Calculated properties

Calculations on ZrSiO4 in Pmma with PBE0@PBE yield a calculated minimum direct energy gap of 6.704 eV.